DFT results

## MgGeN$_{2}$ (space group P3m1, #156), +3% axial strain in the [0001] direction
PBEsol results
lowest optical-branch frequency at the BZ center (negative for an imaginary mode): 152.5 cm⁻¹

## HfTi2SiO8 (space group C2/m)
mBJ results
harmonic average of the effective mass of holes over crystal directions: 2.690 mₑ